Simulation summary

Q: What does PBEsol give for Na3CrH6 (space group C2/m, No. 12)?
A: The mean first-shell distance at the Na site is 2.326 Å.